With r2SCAN+rVV10, we obtain for KZrS2 (R-3m, #166) a net magnetic moment μ of 0.0 μB/atom.
Calculations on GdHfRh2 (Fm-3m, #225) with r2SCAN yield an E_form of -0.8 eV per atom.